First-principles data

## gaseous MoO2I, name: iododioxomolybdenum
PBE0-D3(BJ)//ωB97X-D3(BJ) results
remark: not checked against measurements
vertical ionization energy: 9.24 eV
ionization energy (adiabatic): 8.98 eV
EA (adiabatic): 2.68 eV

## gaseous Hf(NMe2)3(OEt), name: tris(dimethylamido)(ethoxo)hafnium
ωB97M-V//ωB97X-D3(BJ) results
remark: not checked against measurements
vertical ionization energy: 7.71 eV
ionization energy (adiabatic): 6.99 eV

## gaseous Ta(OEt), name: ethoxotantalum
ωB97M-V//ωB97X-D3(BJ) results
remark: not checked against measurements
vertical ionization energy: 6.65 eV
vertical electron affinity (VEA): 0.16 eV
EA (adiabatic): 0.29 eV
vertical detachment energy of the anion: 0.38 eV

## gaseous TaO2, name: tantalum dioxide
ωB97M-V//ωB97X-D3(BJ) results
remark: not checked against measurements
vertical ionization energy: 8.69 eV
ionization energy (adiabatic): 8.60 eV
vertical electron affinity (VEA): 2.27 eV
EA (adiabatic): 2.30 eV
vertical detachment energy of the anion: 2.38 eV

## gaseous Cu(OiPr), name: isopropoxocopper
PBE0-D3(BJ)//ωB97X-D3(BJ) results
remark: not checked against measurements
vertical ionization energy: 8.18 eV
ionization energy (adiabatic): 8.02 eV
vertical electron affinity (VEA): 1.01 eV
EA (adiabatic): 1.09 eV
vertical detachment energy of the anion: 1.19 eV

## gaseous Bi(OMe)3, name: trimethoxobismuth
r²SCAN-D4//ωB97X-D3(BJ) results
remark: not checked against measurements
vertical ionization energy: 8.99 eV
ionization energy (adiabatic): 8.58 eV
EA (adiabatic): 0.82 eV
vertical detachment energy of the anion: 2.22 eV

## gaseous Ga(CH2Ph)Cl2, name: (benzyl)dichlorogallium
B2GP-PLYP-D3(BJ)//ωB97X-D3(BJ) results
vertical ionization energy: 8.85 eV

## gaseous TeH(NMe2), name: (dimethylamido)hydridotellurium
PBE0-D3(BJ)//ωB97X-D3(BJ) results
remark: not checked against measurements
vertical ionization energy: 8.29 eV
ionization energy (adiabatic): 7.37 eV
EA (adiabatic, anion made up of loosely associated fragments): 0.77 eV
vertical electron detachment energy of the weakly bound anionic fragment complex: 2.32 eV

## gaseous SnF(NH2)3, name: triamidofluorotin
ωB97M-V//ωB97X-D3(BJ) results
remark: not checked against measurements
vertical ionization energy: 10.17 eV
ionization energy (adiabatic): 8.99 eV
EA (adiabatic): 0.51 eV
vertical detachment energy of the anion: 2.09 eV

## gaseous Sr(allyl), name: (allyl)strontium
PBE0-D3(BJ)//ωB97X-D3(BJ) results
remark: not checked against measurements
vertical ionization energy: 5.03 eV
ionization energy (adiabatic): 4.97 eV
vertical electron affinity (VEA): 0.70 eV
EA (adiabatic): 0.78 eV
vertical detachment energy of the anion: 0.81 eV

## gaseous n-C4H10, name: butane
PBE0-D3(BJ)//ωB97X-D3(BJ) results
vertical ionization energy: 11.07 eV
ionization energy (adiabatic): 10.01 eV

## gaseous RuCl2(CO)4, name: tetracarbonyldichlororuthenium
ωB97M-V//ωB97X-D3(BJ) results
remark: not checked against measurements
vertical ionization energy: 9.64 eV
ionization energy (adiabatic): 9.16 eV
vertical electron affinity (VEA): 0.64 eV
EA (adiabatic, anion made up of loosely associated fragments): 1.68 eV
vertical electron detachment energy of the weakly bound anionic fragment complex: 3.21 eV

## gaseous GaF3(thf), name: trifluoro(tetrahydrofuran)gallium
ωB97M-V//ωB97X-D3(BJ) results
remark: not checked against measurements
vertical ionization energy: 11.67 eV
adiabatic ionization potential (cation consists of loosely bound fragments): 10.32 eV
EA (adiabatic, anion made up of loosely associated fragments): 0.81 eV
vertical electron detachment energy of the weakly bound anionic fragment complex: 3.62 eV

## gaseous MoPhF5, name: pentafluoro(phenyl)molybdenum
ωB97M-V//ωB97X-D3(BJ) results
remark: not checked against measurements
vertical ionization energy: 9.80 eV
adiabatic IP (cation undergoes rearrangement): 7.89 eV
vertical electron affinity (VEA): 3.37 eV
EA (adiabatic): 3.97 eV

## gaseous Ga(NH2)2, name: diamidogallium
PBE0-D3(BJ)//ωB97X-D3(BJ) results
remark: not checked against measurements
vertical ionization energy: 7.88 eV
ionization energy (adiabatic): 6.62 eV
vertical electron affinity (VEA): 0.94 eV
EA (adiabatic): 1.35 eV
vertical detachment energy of the anion: 1.69 eV

## gaseous In(vinyl), name: vinylindium
PBE0-D3(BJ)//ωB97X-D3(BJ) results
remark: not checked against measurements
vertical ionization energy: 7.60 eV
ionization energy (adiabatic): 7.38 eV
vertical electron affinity (VEA): 0.23 eV
EA (adiabatic): 0.32 eV
vertical detachment energy of the anion: 0.32 eV